dicopper trioxide (Cu2O3) (Fdd2, no. 43), (1 1 0) surface, t_film = 11.2 Å
functional: DFT (PBEsol)
surface formation energy: 1.30 J/m^2

CuGe2As3 (Imm2), (100) surface, 7.9 Å film
functional: PET-OMat-S (machine-learned potential)
surface formation energy: 0.55 J/m^2